Mo$_{3}$B(131) surface [Cmcm] by r2SCAN → surface energy σ 3.0 J/m²
Sr$_{6}$Sn$_{2}$NF(111) surface [Fm$\bar{3}$m] by r2SCAN+rVV10 → surface energy σ 0.8 J/m²
MoMnC(111) surface [Pmn2$_{1}$] by r2SCAN → surface energy σ 2.4 J/m²
LiZn2ScS4 [P3m1], (10-12) surface by r2SCAN+rVV10 → surface energy σ 0.8 J/m²
MnCo$_{3}$(011) surface [Immm] by r2SCAN → surface energy σ 2.5 J/m²
Nb3Te [Pm-3n], (211) surface by r2SCAN → surface energy σ 1.8 J/m²
Cs$_{2}$KScF$_{6}$(100) surface [Fm$\bar{3}$m] by r2SCAN → surface energy σ 0.4 J/m²
Gd3Y13O23 [P1], (11-3) surface by r2SCAN (remark: may be polar) → surface energy σ 1.1 J/m²
Ag$_{2}$BiIO$_{6}$(01$\bar{1}$5) surface [R$\bar{3}$] by r2SCAN+rVV10 (remark: may be polar) → surface energy σ 0.9 J/m²
CaSmCoRuSi2 [P4/nmm], (001) surface by r2SCAN → surface energy σ 0.6 J/m²
CuAlBPN4 [I-4], (112) surface by r2SCAN (remark: may be polar) → surface energy σ 2.1 J/m²
Co$_{2}$Be(110) surface [I4/mmm] by r2SCAN → surface energy σ 2.6 J/m²
ZrF4 [Cmcm], (041) surface by r2SCAN+rVV10 (remark: perhaps lowered by a distortion) → surface energy σ 0.3 J/m²
Ca$_{6}$Mg$_{3}$Al(31$\bar{1}$) surface [P2$_{1}$/m] by r2SCAN → surface energy σ 0.6 J/m²
BeMoN$_{2}$(20$\bar{2}$1) surface [P6$_{3}$mc] by r2SCAN (remark: may be polar) → surface energy σ 2.5 J/m²
orthorhombic magnesium tin nitride(210) surface by r2SCAN (remark: may be polar) → surface energy σ 1.9 J/m²